Calculated properties

crystal	system	theory	result
Ag_Mo defect 1.5 Å beneath the Si-terminated (110) surface of Mo3Si	Ag relaxes off the site	rev-vdW-DF2	height h of Ag above the top atoms of the bare surface 0.24 Å; Ag displacement from the ideal lattice site 1.77 Å; Ag–Si NN distance 2.39 Å; Ag–Mo NN distance 2.88 Å; atoms-in-molecules (AIM) charge of silver -0.44 e; largest host-lattice atomic displacement u_max 0.21 Å
Ag in place of one Ta atom in the top plane of the Ta(110) surface	-	rev-vdW-DF2	height h of Ag above the top atoms of the bare surface 0.07 Å; Ag displacement from the ideal lattice site 0.07 Å; Ag–Ta NN distance 2.85 Å; atoms-in-molecules (AIM) charge of silver -0.77 e; largest host-lattice atomic displacement u_max 0.09 Å